{"compound": "Ca3Rh2Bi3", "space_group": "Cmcm", "method": "a search for other structures (r²SCAN+rVV10, from learned potentials' guesses)", "height above the crystal of the lowest other structure that a search finds [meV per atom]": -8}
{"compound": "TaNi4Al3", "space_group": "R-3m", "method": "a search for other structures (r²SCAN, from learned potentials' guesses)", "height above the crystal of the lowest other structure that a search finds [meV per atom]": -16}
{"compound": "GeAs3Se6", "space_group": "R3", "method": "a search for other structures (rev-vdW-DF2, from learned potentials' guesses)", "height above the crystal of the lowest other structure that a search finds [meV per atom]": -26}
{"compound": "AgMg2AlTe4", "space_group": "I-42m", "method": "a search for other structures (r²SCAN, from learned potentials' guesses)", "height above the crystal of the lowest other structure that a search finds [meV per atom]": 7}